According to r2SCAN meta-GGA, orthorhombic TaW$_3$Mo$_8$(001) surface in Immm, #71 (4.7-Å-thick slab) has a WF of 3.89 eV.
According to HSE06 hybrid DFT, Zn on the Rh site (Zn$_\text{Rh}$) in trigonal RuRhCo in P3m1, #156 (site fraction 1/9) (remark: doubtful: the cells may be in different spin or electronic states, so their differences needn't come from the stated change) has an electronic density of states near the Fermi level (within about 0.4 eV) of 0.637 states/eV per atom, a spin polarisation near the Fermi level of -6.13 % and a M$_{tot}$ per cell of 34.79 μ_B.
According to rev-vdW-DF2, tetragonal CaScPt$_2$Al(100) surface in I$\bar{4}$m2, #119 (8.3-Å-thick slab) has a calculated VBM–CBM gap of 0.00 eV.
At the HSE06 hybrid DFT level, tetragonal PoGa$_2$Se$_4$(100) surface in I4/m, #87 (7.5-Å-thick slab) shows a CBM depth below vacuum of 3.97 eV.
At the HSEsol level, a neutral Si vacancy in Mg2RhSi in P63/mmc (32-atom cell) (remark: doubtful) shows an electronic density of states near the Fermi level (within about 0.4 eV) of 0.245 states/eV per atom.
According to HSE06 hybrid DFT, the (110) surface of Sn4SeTe3 in P2/c (11.1 Å film) has a CBM depth below vacuum of 3.57 eV.
According to PET-OMat-S (machine-learned potential), Li substituting for Ga (14-fold site) in ScCoGa3 in Pm-3m (1 in 18) has a substitutional energy of -0.38 eV.
According to r2SCAN meta-GGA, a neutral yttrium monovacancy (next to 2 Al and 4 Cl) in Y4AlCl5 (yttrium aluminum chloride) in P-1 (30-site supercell) has an electronic density of states near the Fermi level (within about 0.4 eV) of 0.334 states/eV per atom.
According to r2SCAN+SOC, monoclinic HfAu$_5$(100) surface in C2/m, #12 (13.2-Å-thick slab) has a calculated VBM–CBM gap of 0.00 eV.
At the HSEsol level, tetragonal YAuBi$_2$(101) surface in P4/nmm, #129 (8.3-Å-thick slab) shows an electronic density of states near the Fermi level (within about 0.2 eV) of 0.366 states/eV per atom.
According to DFT-LDA, rhombohedral GaAl$_3$PSb$_3$(11$\bar{2}$0) surface in R3m, #160 (10.6-Å-thick slab) has an ionization potential (IP) of 5.07 eV.
According to DFT (PBEsol), Mg on the Mn site (Mg$_\text{Mn}$) (next to 4 Co and 4 Mn) in cubic Mn$_2$CoAl in F$\bar{4}$3m, #216 (site fraction 1/16) (remark: doubtful) has a M$_{tot}$ per cell of 11 μ_B and a highest spin moment of any atom of 2.444 μ_B.
At the DFT (PBEsol) level, tetragonal perovskite cesium strontium chloride(100) surface (15.5-Å-thick slab) shows an ionization potential (IP) of 6.82 eV.
According to r2SCAN meta-GGA, a neutral Lu vacancy in LuF3 in Pm-3m (32-atom cell) has a calculated maximum gap around the Fermi energy of 5.413 eV and a calculated HOMO-LUMO gap of 1.415 eV.
According to MS0, neutral antisite In on the Ir sublattice (In$_\text{Ir}$) in monoclinic IrInO$_4$ in P2$_1$/c, #14 (24-atom supercell, referenced to the pure elements) (remark: doubtful: it includes the strain energy of another functional's geometry) has a formation energy E$_f$ of -0.58 eV.
According to WC, Zr on the Hf site (Zr$_\text{Hf}$) in rhombohedral Hf$_2$Cr$_3$Mn in R$\bar{3}$m, #166 (site fraction 1/8) (remark: doubtful: it includes the strain energy of another functional's geometry) has a substitutional energy of 0.21 eV.
At the HSE06 hybrid DFT level, rhombohedral CaCu$_2$Al(10$\bar{1}$0) surface in R$\bar{3}$m, #166 (12.1-Å-thick slab) (remark: doubtful: it includes the strain energy of another functional's geometry) shows a γ$_{surf}$ of 1.30 J m-2.
At the r2SCAN meta-GGA level, TiNi2Al5 in I4/mmm shows a formation energy from the elements of -0.58 eV per atom.
At the HSE06 hybrid DFT level, monoclinic Cs$_3$KAg$_2$SbAs in Pm, #6 shows a VRH shear modulus G of 6.20 GPa, a VRH Young's modulus of 16.45 GPa, an alloy formation enthalpy from the Pm parent compounds Cs$_3$KAg$_2$Sb$_2$ and Cs$_3$KAg$_2$As$_2$ of -3.120 meV atom⁻¹, a ν$_H$ of 0.328, a longitudinal sound velocity v$_l$ (polycrystalline) of 2.303 km/s and a polycrystalline transverse sound velocity of 1.166 km/s.
At the r2SCAN meta-GGA level, the neutral Nb vacancy (V$_\text{Nb}$) (site 2 of 7) in orthorhombic ordered Ta$_{0.1875}$Nb$_{0.8125}$ in Amm2, #38 (32-atom simulation cell) shows a mean outward displacement of first-shell atoms from the defect site of -0.138 Å and a max. displacement of host atoms of 0.148 Å.
According to DFT (PBEsol), orthorhombic K$_2$PdF$_3$Br in Amm2, #38 (remark: without LO-TO splitting) has a highest phonon wavenumber at q = 0 (without LO–TO splitting) of 513 1/cm.
At the PET-OMAD-S (machine-learned potential) level, monoclinic La$_3$Mo$_2$WN$_6$ in C2/m, #12 shows a compression modulus of 128 GPa.
According to r2SCAN+SOC, the (11-20) surface of InBi in P-6m2 (8.6 Å film) (remark: doubtful) has an electronic density of states near the Fermi level (within about 0.2 eV) of 0.502 states/eV per atom.
According to PET-OMat-S (machine-learned potential), rhombohedral Ge$_4$S$_6$SeTe in R3m, #160 has a compression modulus of 47 GPa.